DFT results

We ran rev-vdW-DF2 on neutral O_i in scandium hafnium nitride ScHf6N8 (Fm-3m, cubic) (30 atoms/cell) and found that its density of states within about 0.4 eV of the Fermi energy is 0.146 states/eV per atom.

When intermetallic Pt2NiCu2Al7 (Cm, monoclinic) is calculated with r2SCAN, the density of states within about 0.4 eV of the Fermi energy is 0.417 states/eV per atom.

When a neutral Pd-on-Sc antisite in Sc2Pd8Te (P4/mmm) (33-atom cell) is calculated with PBEsol, the density of states within about 0.4 eV of the Fermi energy is 0.476 states/eV per atom.

We ran r2SCAN on neutral Ca_La in intermetallic CaLaPt4Sn2 (P-6m2, hexagonal) (32 atoms/cell) and found that its density of states within about 0.4 eV of the Fermi energy is 0.463 states/eV per atom.

When Li substituting for Pt in Pt2B (P63/mmc) (1 in 16) is calculated with PBEsol, the density of states within about 0.4 eV of the Fermi energy is 0.447 states/eV per atom.

We ran LDA (VWN) on Ni substituting for Ti in rock-salt TiN (Fm-3m) (1 in 16) and found that its density of states within about 0.4 eV of the Fermi energy is 0.470 states/eV per atom, its spin polarisation near the Fermi level is -10.93 %, its net spin magnetization integrated over the cell is 1.343 Bohr magnetons and its maximum spin magnetic moment on a single atom is 0.945 Bohr magnetons.

When CaPtAl (Pbcm) is calculated with r²SCAN+SOC, the density of states within about 0.4 eV of the Fermi energy is 0.435 states/eV per atom.

We ran AM05 on the yttrium nickel copper carbide Y2NiCuC (P4/mmm, tetragonal) and found that its density of states within about 0.4 eV of the Fermi energy is 0.649 states/eV per atom.

When intermetallic Co2AgAl2 (R3m, rhombohedral) is calculated with BLYP, the density of states within about 0.4 eV of the Fermi energy is 0.880 states/eV per atom, the spin polarisation near the Fermi level is -40.15 % and the maximum spin magnetic moment on a single atom is 1.093 Bohr magnetons.

When Ge5Se5S (Cm, monoclinic) is calculated with HSE06, the density of states within about 0.4 eV of the Fermi energy is 0.323 states/eV per atom.

We ran HISS on neutral C_N (next to 6 Ta) in V2Ta3CN4 (P-6m2, hexagonal) (40 atoms/cell) and found that its density of states within about 0.4 eV of the Fermi energy is 0.337 states/eV per atom.

When neutral v_Al (site 7 of 7) in intermetallic Mg3Al13 (Amm2, orthorhombic) (32 atoms/cell) is calculated with rSCAN (remark: doubtful: the k-mesh, or the interpolation on it, may be too coarse), the density of states within about 0.4 eV of the Fermi energy is 0.349 states/eV per atom.

When neutral v_C (site 3 of 5) in titanium zirconium molybdenum carbide Ti2Zr2MoC5 (R3m, rhombohedral) (40 atoms/cell) is calculated with HSE06, the density of states within about 0.4 eV of the Fermi energy is 0.204 states/eV per atom.

We ran HSE06 on InPd2SbBi (C2/m, monoclinic) and found that its density of states within about 0.4 eV of the Fermi energy is 0.295 states/eV per atom.

We ran HSE06 on In_Mg in magnesium rhodium germanide Mg3Rh3Ge (R-3m, rhombohedral) (1 out of 12) and found that its density of states within about 0.4 eV of the Fermi energy is 0.153 states/eV per atom.

We ran mBEEF on LaV6Sn6 (P6/mmm) and found that its density of states within about 0.4 eV of the Fermi energy is 0.617 states/eV per atom.